Calculated properties

GFN1-xTB (tight binding) predicts that Mo3SSe5 (space group Cm, No. 8) (remark: doubtful: it relaxed to a cell whose proportions differ from the given one's by over 8%) has a compression modulus of 46 GPa.

GFN1-xTB (tight binding) predicts that ordered AlP0.25As0.75 (space group I-42m, No. 121) has a compression modulus of 68 GPa.

PET-OMat-S (machine-learned potential) gives Cl3In4N3 (space group Cm, No. 8) a compression modulus of 32 GPa.

DFT (PBEsol) predicts that ordered In0.5Ga0.5AlSe3 (space group R3, No. 146) has a compression modulus of 74 GPa.

MEAM (force field) predicts that Fe2Co2Ni (space group C2/m) has a compression modulus of 227 GPa.

DFT (PBEsol) gives ordered AlP0.25Sb0.75 (space group Amm2, No. 38) a compression modulus of 59 GPa.

PET-MAD-S 1.6+D3(BJ) (machine-learned potential) gives GeS2Se4Sn2 (space group Cm, No. 8) a compression modulus of 38 GPa.

DFT (PBEsol) gives BrCl2CsPb (space group P4/mmm, No. 123) a compression modulus of 24 GPa.

PET-OMat-S (machine-learned potential) gives ordered Ta0.5Nb0.5As (space group Cm, No. 8) a compression modulus of 168 GPa.

DFT (LDA) gives CuAu-ordered GaAs0.5P0.5 (space group P-4m2, No. 115) a compression modulus of 81 GPa.

PBE+D3(BJ) gives Zr2Sn2S7Se (space group P3m1) a compression modulus of 38 GPa.

Experimentally, HfC (Fm-3m) has a bulk modulus of 241 GPa (298 K). DFT (LDA) predicts that zinc-blende hafnium carbide has a compression modulus of 177 GPa.

DFT (LDA) gives BiLaPb2 (space group P4/mmm, No. 123) a compression modulus of 59 GPa.

PET-OMat-S (machine-learned potential) predicts that AuNi2Sn (space group Cmcm, No. 63) has a compression modulus of 144 GPa.

DFT (PBEsol) gives NiPt3As8 (space group R-3) a compression modulus of 148 GPa.

MACE-MPA-0+D3(BJ) (machine-learned potential) predicts that ordered In0.5Al0.25Ga0.25S0.5Se0.5 (space group Pm, No. 6) has a compression modulus of 31 GPa.